Simulation summary

Task: estimate the PBEsol+SOC result for Re2CoGa (F-43m, #216) (using the Mn2CoGa cell parameters).
Answer: density of states within about 0.2 eV of the Fermi energy 0.495 states/eV per atom, maximum local spin moment 1.207 Bohr magnetons and largest magnitude of the atomic orbital moment μ_L 0.065 Bohr magnetons

Q: What does HSE06 give for Mg2PtAg (Cmmm) (remark: doubtful)?
A: The density of states within about 0.2 eV of the Fermi energy is 0.265 states/eV per atom and the mean carrier speed at the Fermi energy is 10.55 10⁵ m/s.

Q: What does r2SCAN give for MgYCu2 (Fm-3m, #225) (using the MgYAu2 cell parameters)?
A: The density of states within about 0.2 eV of the Fermi energy is 0.795 states/eV per atom, the mean carrier speed at the Fermi energy is 4.767 10⁵ m/s, the Drude ħω_p (rms average over x, y and z) is 5.396 eV and the ρ_0λ averaged over transport directions is 10.00 10⁻¹⁶ Ω m².

Task: estimate the r2SCAN result for Co7Al (Fm-3m) (-0.75% uniaxial strain along [001]).
Answer: density of states within about 0.2 eV of the Fermi energy 0.666 states/eV per atom, spin polarization ratio near the Fermi energy -63.27 %, maximum local spin moment 1.915 Bohr magnetons, energy difference ΔE with respect to the unstrained lattice 0.071 meV atom⁻¹ and uniaxial tensile stress (negative in compression) -0.356 GPa

Q: What does r2SCAN give for anti-CdI2-type dititanium oxide (under +1.5% shear between [11-20] and [1-100])?
A: The density of states within about 0.2 eV of the Fermi energy is 0.325 states/eV per atom, the mean carrier speed at the Fermi energy is 4.214 10⁵ m/s, the energy difference ΔE with respect to the unstrained lattice is 1.132 meV atom⁻¹ and the shearing stress (τ) is 1.989 GPa.

Q: What does HSE03+SOC give for Zr3Au2Cd (P4/mmm)?
A: The density of states within about 0.2 eV of the Fermi energy is 0.857 states/eV per atom.

Task: estimate the LDA result for PtPdIn (C2/m, #12).
Answer: density of states within about 0.2 eV of the Fermi energy 0.332 states/eV per atom

Task: estimate the HSE06 result for TiIrCu (Cmcm, #63) (at a pressure of 7.5 GPa).
Answer: density of states within about 0.2 eV of the Fermi energy 0.180 states/eV per atom

Task: estimate the HSE06 result for ordered NbGe0.25Sn0.75 (P-43m, #215).
Answer: density of states within about 0.2 eV of the Fermi energy 0.744 states/eV per atom

Task: estimate the r2SCAN+SOC result for Pt6CdAg3 (Pm).
Answer: density of states within about 0.2 eV of the Fermi energy 0.539 states/eV per atom

Task: estimate the LAK result for titanium arsenide (TiAs) (P-6m2, #187).
Answer: density of states within about 0.2 eV of the Fermi energy 0.294 states/eV per atom, mean carrier speed at the Fermi energy 3.474 10⁵ m/s, spin polarization ratio near the Fermi energy 17.05 % and maximum local spin moment 0.675 Bohr magnetons

Task: estimate the SCAN result for TiNiP (P63/mmc).
Answer: density of states within about 0.2 eV of the Fermi energy 0.623 states/eV per atom

Q: What does revTPSS give for V2O (P-3m1, #164)?
A: The density of states within about 0.2 eV of the Fermi energy is 0.671 states/eV per atom and the mean carrier speed at the Fermi energy is 2.525 10⁵ m/s.

Q: What does optB88-vdW give for Sn2TiTe6 (P-3m1)?
A: The density of states within about 0.2 eV of the Fermi energy is 0.505 states/eV per atom.

Task: estimate the r2SCAN result for Au3Cu (I4/mmm, #139) ((100) plane strained biaxially by +1.2%).
Answer: density of states within about 0.2 eV of the Fermi energy 0.262 states/eV per atom, mean carrier speed at the Fermi energy 11.88 10⁵ m/s, energy difference ΔE with respect to the unstrained lattice 0.466 meV atom⁻¹ and average of the two in-plane principal stresses (tension taken as positive) 0.278 GPa

Task: estimate the HSE03+SOC result for Zr3Au2In (P4/mmm, #123).
Answer: density of states within about 0.2 eV of the Fermi energy 0.778 states/eV per atom

Q: What does SCAN give for MoCu (P4/mmm, #123) (using the MoIr cell parameters)?
A: The density of states within about 0.2 eV of the Fermi energy is 0.823 states/eV per atom and the mean carrier speed at the Fermi energy is 4.768 10⁵ m/s.

Task: estimate the HSEsol+SOC result for Ca2AuIn3 (Cm).
Answer: density of states within about 0.2 eV of the Fermi energy 0.302 states/eV per atom

Q: What does PBEsol give for NiIr5 (P-6m2, #187) (using the NiCu5 cell parameters)?
A: The density of states within about 0.2 eV of the Fermi energy is 0.955 states/eV per atom, the Drude ħω_p (rms average over x, y and z) is 8.775 eV, the intraband plasma frequency ω_p (E ∥ ab) is 9.214 eV, the ħω_p,c is 7.824 eV, the ρ_0λ averaged over transport directions is 4.396 10⁻¹⁶ Ω m² and the ab-plane ρ × λ is 4.276 10⁻¹⁶ Ω m².

Task: estimate the PBEsol result for ordered Sr0.5Ca0.5N2 (C2, #5) (+1% strain applied along the [010] axis).
Answer: density of states within about 0.2 eV of the Fermi energy 0.430 states/eV per atom, energy difference ΔE with respect to the unstrained lattice 0.299 meV atom⁻¹ and uniaxial tensile stress (negative in compression) 0.604 GPa

Q: What does HSE12 give for TaNi2 (Cmmm) (on the lattice of TaRh2)?
A: The density of states within about 0.2 eV of the Fermi energy is 0.646 states/eV per atom.

Task: estimate the PBEsol result for AuCu7 (Fm-3m, #225).
Answer: density of states within about 0.2 eV of the Fermi energy 0.305 states/eV per atom, Voigt–Reuss–Hill shear modulus 58.02 GPa, Young's modulus (Voigt–Reuss–Hill average) 156.2 GPa, C11 211.1 GPa, C12 147.4 GPa and C44 86.62 GPa

Task: estimate the r2SCAN+rVV10 result for CoCuAg8 (Cmmm) (on the lattice of CoCuPt8) (remark: doubtful).
Answer: density of states within about 0.2 eV of the Fermi energy 0.251 states/eV per atom

Task: estimate the r2SCAN+rVV10 result for Cu2MnSnSSe3 (Cm, #8).
Answer: density of states within about 0.2 eV of the Fermi energy 0.035 states/eV per atom, spin polarization ratio near the Fermi energy 56.25 % and maximum local spin moment 4.304 Bohr magnetons